DFT results

## ErMnIr4 in F-43m, No. 216
DFT (r2SCAN) results
remark: not the ground state
magnetization M: 1.37 μ_B/atom

## Ti3Cu in Fm-3m, No. 225
r2SCAN+SOC results
remark: doubtful: the cells may be in different spin or electronic states, so their differences needn't come from the stated change
magnetization M: 1.15 μ_B/atom